{"formula": "alpha-quartz SiO2(0001) bearing 9.7 geminal silanol groups per square nanometer", "case": "F atom (in CF2; bonded to C; one of 2 alike) of reacted CF2 (turned into CHF2O (with OH from the slab, on Si)), coverage 0.70 per nm²", "xc": "HSE06 ΔSCF on r²SCAN+rVV10 geometries", "remark": "not checked against measurements; other products may be lower", "F 1s BE shift (reference: F attached to C in CF2 vapor) [eV]": -3.07}